Calculated properties

| Formula | Case | Theory | Remark | 0/-2 transition level above the VBM of bixbyite In<sub>2</sub>O<sub>3</sub> [eV] | Transition level below conduction band of bixbyite In2O3 (0/-2) [eV] | Fermi level above the amorphous Al<sub>2</sub>O<sub>3</sub> VBM at which charge states 0 and -2 have equal formation energy [eV] | Thermodynamic transition level (0/-2), energy below the conduction band minimum of amorphous Al<sub>2</sub>O<sub>3</sub> [eV] |
|---|---|---|---|---|---|---|---|
| O at an interstitial site near the interface between (001)-oriented bixbyite In<sub>2</sub>O<sub>3</sub> and an amorphous Al<sub>2</sub>O<sub>3</sub> overlayer | 7.5 Å into the bixbyite In2O3 from interface 1, bonded to 1 In + 2 O at charge +2, bonded to 4 In at charge -2 | DFT-HSE06 | one site in one model; the defect moves or rebonds away from this site; its depth differs with its charge; this method missed its lab check | 2.42 | 0.18 | 2.52 | 2.92 |